Zr2Si (space group I4/mcm), Sb substituting for Zr, 1 in 16; r2SCAN meta-GGA; DOS near E_F (about ±0.4 eV): 0.480 states/eV per atom
Cr2B (space group I4/mcm), Cl substituting for B, 12.5% Cl; DFT (PBEsol); DOS near E_F (about ±0.4 eV): 0.854 states/eV per atom